DFT results

the gas-phase reaction ZrCl3(NEtMe) → ZrCl3(NHMe) + C2H4
functional: CCSD(T)//PBE0-D3(BJ)
remark: not checked against measurements
one-step enthalpic barrier at 298 K: 309.2 kJ/mol

Ir(CH2CHCH2)(CO)3 + NH3 → IrH(CH2CHCH2)(NH2)(CO)3 (gas phase, oxidative addition)
functional: PBE0-D3(BJ)//ωB97X-D3(BJ)
remark: the same calculation in ωB97M-V missed its lab check on activation energies
enthalpy barrier at 298 K with respect to the free reactants on the singlet potential energy surface: 181.9 kJ/mol

gas-phase reaction CrO2Cl2 + H2O → CrO2Cl(OH) + HCl
functional: ωB97M(2)//PBE0-D3(BJ)
remark: not checked against measurements; the barrier from the reactants' complex may be much higher
ΔH‡ (298 K), one step, relative to separated reactants: 72.3 kJ/mol

the gas-phase reaction V(NEtMe)4 + H2O → V(NEtMe)3(OH) + HNEtMe
functional: ωB97M(2)//PBE0-D3(BJ)
remark: not checked against measurements; the barrier from the reactants' complex may be much higher
ΔH‡ (298 K), one step, relative to separated reactants: 6.7 kJ/mol

gas-phase reaction Rh(acac)(cod) → Rh(CH3)(cod) + CH3C(O)CHCO, acac: acetylacetonate, cod: 1,5-cyclooctadiene
functional: PBE0-D3(BJ)
remark: the same calculation in ωB97M-V missed its lab check on main-group barriers; the saddle lies below the separated products; a bond opens before this saddle, over an unknown barrier
enthalpy barrier at 298 K for one step: 176.7 kJ/mol
activation entropy at 298 K and 1 bar (one step): -9 J/(mol K)

gas-phase reaction Si(OMe)3(O2CH) → SiH(OMe)3 + CO2
functional: r2SCAN-D4//PBE0-D3(BJ)
remark: not checked against measurements
one-step enthalpic barrier at 298 K: 204.7 kJ/mol

ligand-exchange pathway from Ir(CH2CHCH2)(CO)3 + BH3 to IrH(CO)3 + BH2CH2CHCH2 in the gas phase
functional: PW6B95-D3(BJ)//ωB97X-D3(BJ)
remark: not checked against measurements; a lower saddle may exist
enthalpy barrier at 298 K with respect to the free reactants on the singlet potential energy surface: 26.5 kJ/mol

gas-phase reaction V(OtBu)4 → V(OH)(OtBu)3 + Me2C=CH2
functional: PBE0-D3(BJ)//ωB97M-V
remark: not checked against measurements
one-step enthalpic barrier at 298 K: 227.7 kJ/mol

ligand-exchange pathway from TaI5 + Si2H6 to TaHI4 + SiH3SiH2I in the gas phase
functional: PW6B95-D3(BJ)//ωB97X-D3(BJ)
remark: not checked against measurements
enthalpy barrier at 298 K with respect to the free reactants on the singlet potential energy surface: 46.9 kJ/mol

gas-phase proton-transfer reaction Pt(CH2CHCH2)2 + N2H4 → Pt(CH2CHCH2)(NH2NH) + CH3CHCH2
functional: ωB97M-V//ωB97X-D3(BJ)
remark: this method missed its lab check on activation energies
enthalpy barrier at 298 K with respect to the free reactants on the singlet potential energy surface: 62.5 kJ/mol

gas-phase reaction Mo(iPr-amd)3 + NH3 → Mo(NH2)(iPr-amd)2 + HiPr-amd, iPr-amd: N,N'-diisopropylacetamidinato
functional: PBE0-D3(BJ)
remark: not checked against measurements; the saddle lies below the separated products; the barrier from the reactants' complex may be much higher
ΔH‡ (298 K), one step, relative to separated reactants: 9.7 kJ/mol
ΔS_act at 298 K, 1 bar (one step, reactants at infinite separation): -177 J/(mol K)

gas-phase proton-transfer reaction RhCl(CO)2 + HCOOH → Rh(HCOO)(CO)2 + HCl
functional: r2SCAN-D4//ωB97X-D3(BJ)
remark: the same calculation in ωB97M-V missed its lab check on activation energies; the saddle lies below the separated products
enthalpy barrier at 298 K with respect to the free reactants on the singlet potential energy surface: -41.9 kJ/mol